| compound | symmetry | system | functional | remark | result | measured |
|---|---|---|---|---|---|---|
| AlHgInTe₄ | I4̄ | - | HISS+SOC | - | bulk elastic modulus 30 GPa | - |
| CaPdSn | P4/nmm | - | DFT-PBEsol | - | bulk elastic modulus 56 GPa | - |
| GaInSSe | P6₃mc | +2.25% shear deformation between [11̄00] and [0001] | optB88-vdW | - | theoretical band gap 0.73 eV | - |
| L10 CoPt | P4/mmm | [001] axis strained uniaxially by +1% | DFT-PBEsol | - | theoretical band gap 0.00 eV | unstrained CoPt (phase not stated): band gap = 0 eV (metallic, no gap) |
| AuBaSi | P6̄m2 | - | PET-OMat-S (machine-learned potential) | - | formation energy -0.59 eV per atom | - |
| BeGePAs | I212121 | - | optPBE-vdW | - | hole conductivity effective mass (directional harmonic mean) 0.216 mₑ; maximum zone-centre vibrational frequency of the computational cell 553.1 cm^-1 | - |
| Pt₂Se₄Te₂Ti | P3̄m1 | [112̄0] axis strained uniaxially by -2% | r²SCAN+D3(BJ) | - | net magnetization 0.03 Bohr magnetons per atom | - |
| BaCaTe₂ | R3̄m | - | DFT-HSE06 | - | theoretical band gap 2.20 eV | - |
| NiAu4 | I4/m | - | DFT-PBEsol | - | maximum zone-centre vibrational frequency of the computational cell 173.5 cm^-1 | - |
| Au₄SSeTe₂ | Cm | - | DFT-PBEsol | - | density ρ 9.994 g/cm^3; average nearest-neighbor distance ⟨d_NN⟩ 2.550 Å; length of lattice vector a 11.53 Å; b-axis length 4.066 Å; unit-cell parameter c 8.183 Å; conventional unit-cell parameter β 91.33 degrees | - |
| GeSi₇Ta₄ | P4mm | - | DFT-r2SCAN | - | formation energy -0.34 eV per atom | - |
| CuPt₃ | Pmmm | - | PET-OMAD-S (machine-learned potential) | - | bulk elastic modulus 239 GPa | - |
| 2H-tin disulfide | P3̄m1 | ε_biax = -1.6% in the (101̄0) plane | HSE06+D3 | - | lowest zone-center optical phonon frequency (negative if imaginary) 207.0 cm^-1 | - |
| zinc-blende magnesium telluride | - | - | DFT-PBEsol | - | orientation-averaged phonon thermal conductivity at 300 K 11.16 W/m·K; average lattice thermal conductivity of the isotopically pure crystal at 300 K 11.52 W/m·K | - |
| AlCuMo₂Ru₄ | R3̄m | - | DFT-PBEsol | without LO-TO splitting | highest optical phonon frequency at Γ 345 cm^-1 | - |
| Al₄HgSSb₄ | R3m | - | DFT-HSE06 | - | theoretical minimum direct band gap 1.016 eV | - |